crystal; space group; method; result
Pa₂Br₅; P2₁/m; r2SCAN+rVV10; mean atomic volume 29.2 Å^3/atom
Sn₂ULi₃S₆; C2/m; r2SCAN meta-GGA; E_form -1.18 eV per atom